Measurements on bulk Sb2S3 (Pnma) find a band gap of 1.7 eV (0 K). According to SCAN, a 2D form of antimony trisulfide (R-3m) (3-layer stack) has a computed band gap of 0.50 eV.